{"compound": "amorphous In-Ga-Zn oxide (In:Ga:Zn = 3:1:2)", "system": "Ga atom (bonded to 6 O at 1.94 to 2.15 Å), defect-free, quenched sample 2", "method": "r2SCAN with semicore states", "remark": "such values missed their lab check; a learned potential made the glass", "⁷¹Ga quadrupole coupling constant (C_Q) [MHz]": 20.0}